Simulation summary

1. InGaZnO4 (R3m) with Ge on 4% of the Ga sites (4.9×10²⁰ cm⁻³), crystal with Ga and Zn in separate layers, periodic array of neutral dopants, at the undoped r2SCAN lattice, no spin-orbit coupling: TASK on r2SCAN geometries (remark: not checked against measurements) EF − EC (rigid-band approximation, undoped host at the same electron concentration) 0.714 eV, D(EF) for rigid bands of the pure host at matched electron density 1.2e+21 per eV per cm³
2. BP:Ge (F-43m, [Ge] = 2.7×10²¹ cm⁻³, 6.25% of the B sublattice), periodic array of neutral dopants, at the undoped r2SCAN lattice, no spin-orbit coupling: TASK on r2SCAN geometries (remark: not checked against measurements) εF − εc for the undoped host with a jellium background at matched electron concentration 0.500 eV
3. Br-substituted γ-InSe (R3m, 3.12% Br on the Se site, 5.3×10²⁰ cm⁻³), bulk layered crystal, periodic array of neutral dopants, site beside 3 In (in its layer's upper half, along z), at the undoped r2SCAN+rVV10 lattice, site symmetry 3m, no spin-orbit coupling: TASK on r2SCAN+rVV10 geometries (remark: not checked against measurements; another form is close in energy, and other methods may prefer it; the sampled k-points may miss some valleys) εF − εc for the undoped host with a jellium background at matched electron concentration 0.687 eV
4. wurtzite CdS (P6₃mc) with an I-for-S substitution of 6.25%, 1.2×10²¹ per cm³, periodic array of neutral dopants, at the undoped r2SCAN+rVV10 lattice, no spin-orbit coupling: HSE06 on r2SCAN geometries (remark: not checked against measurements) EF − EC (rigid-band approximation, undoped host at the same electron concentration) 1.377 eV, D(EF) for rigid bands of the pure host at matched electron density 2.2e+21 per eV per cm³
5. InGaZnO₄ (R3m) containing 1.4×10²¹ cm⁻³ of La_Zn defects (11.1% of Zn sites), crystal with Ga and Zn in separate layers, periodic array of neutral dopants, at the undoped r2SCAN lattice, no spin-orbit coupling: TASK on r2SCAN geometries (remark: not checked against measurements) εF − εc for the undoped host with a jellium background at matched electron concentration 1.262 eV
6. Br-doped 2H-WSe₂ (P63/mmc, 6.25% of Se sites substituted, 2.0×10²¹ cm⁻³), bulk layered crystal, periodic array of neutral dopants, at the undoped r2SCAN+rVV10 lattice, no spin-orbit coupling: LAK on r2SCAN+rVV10 geometries (remark: not checked against measurements; the sampled k-points may miss some valleys) εF − εc for the undoped host with a jellium background at matched electron concentration 0.295 eV
7. Br-doped wurtzite CdS (P6₃mc) with Br on 2.78% of the S sites (5.5×10²⁰ cm⁻³), periodic array of neutral dopants, at the undoped r2SCAN+rVV10 lattice, no spin-orbit coupling: HSE06 on r2SCAN geometries (remark: not checked against measurements) εF − εc for the undoped host with a jellium background at matched electron concentration 0.972 eV
8. In-doped wurtzite CdS (P6₃mc) with In on 2.78% of the Cd sites (5.5×10²⁰ cm⁻³), periodic array of neutral dopants, at the undoped r2SCAN+rVV10 lattice, no spin-orbit coupling: HSE06 on r2SCAN geometries (remark: not checked against measurements) εF − εc for the undoped host with a jellium background at matched electron concentration 0.972 eV
9. wurtzite CdS (P6₃mc) with an Br-for-S substitution of 6.25%, 1.2×10²¹ per cm³, periodic array of neutral dopants, at the undoped r2SCAN+rVV10 lattice, no spin-orbit coupling: TASK on r2SCAN geometries (remark: not checked against measurements) electron Fermi energy referenced to the conduction band edge 1.191 eV
10. GaN:Zr (P63mc, [Zr] = 2.7×10²¹ cm⁻³, 6.25% of Ga sites), periodic array of neutral dopants, at the undoped r2SCAN lattice, no spin-orbit coupling: r²SCAN (remark: not checked against measurements; dopant states pin the Fermi level, so the carrier count is an estimate) EF − EC (rigid-band approximation, undoped host at the same electron concentration) 1.557 eV, D(EF) for rigid bands of the pure host at matched electron density 2.6e+21 per eV per cm³
11. Cl-doped MgZnO₂ (Pmc2₁), 3.12% Cl_O, 1.3×10²¹ cm⁻³, ordered alloy, periodic array of neutral dopants, site beside 2 Mg and 2 Zn, at the undoped r2SCAN lattice, site symmetry m, no spin-orbit coupling: r²SCAN (remark: not checked against measurements; another form is close in energy, and other methods may prefer it) εF − εc for the undoped host with a jellium background at matched electron concentration 1.101 eV
12. cubic SrTiO₃ (Pm-3m) doped with Ce on 6.25% of the Sr sites (1.0×10²¹ cm⁻³), periodic array of neutral dopants, at the undoped r2SCAN lattice, no spin-orbit coupling: r²SCAN (remark: not checked against measurements; forms that distort the whole host were lower) electron Fermi energy referenced to the conduction band edge 0.156 eV
13. ZnO (P63mc) with Ce on 2.08% of the Zn sites (8.8×10²⁰ cm⁻³), periodic array of neutral dopants, at the undoped r2SCAN lattice, site symmetry m, no spin-orbit coupling: TASK on r2SCAN geometries (remark: not checked against measurements; another form is close in energy, and other methods may prefer it; the relaxation didn't fully converge) EF − EC (rigid-band approximation, undoped host at the same electron concentration) 0.979 eV, D(EF) for rigid bands of the pure host at matched electron density 1.7e+21 per eV per cm³
14. I_S-doped cubic ZnS (F-43m) at 3.12% S-site occupancy (8.0×10^20 cm^-3), periodic array of neutral dopants, at the undoped r2SCAN lattice, no spin-orbit coupling: TASK on r2SCAN geometries (remark: not checked against measurements; the sampled k-points may miss some valleys) electron Fermi energy referenced to the conduction band edge 0.814 eV
15. Zn₂SnO₄ (P₄₁₂₂) with F at 1.56% of the O positions and a dopant density of 7.7×10^20 cm^-3, periodic array of neutral dopants, site beside 3 Zn and 1 Sn, at the undoped r2SCAN lattice, site symmetry 1, no spin-orbit coupling: LAK on r2SCAN geometries (remark: not checked against measurements; another form is close in energy, and other methods may prefer it) EF − EC (rigid-band approximation, undoped host at the same electron concentration) 0.945 eV, D(EF) for rigid bands of the pure host at matched electron density 1.5e+21 per eV per cm³
16. wurtzite CdSe (P63mc) with Ga on 2.78% of the Cd sites (4.9×10²⁰ cm⁻³), periodic array of neutral dopants, at the undoped r2SCAN+rVV10 lattice, no spin-orbit coupling: LAK on r2SCAN geometries (remark: not checked against measurements) εF − εc for the undoped host with a jellium background at matched electron concentration 1.017 eV